According to HSEsol, tetragonal NaCuAl₂Te₄ in No. 121 has a magnetization M of 0.00 Bohr magnetons per atom.

At the PBE level, La2HgMnO6 in P21/c shows a magnetization M of 0.00 Bohr magnetons per atom.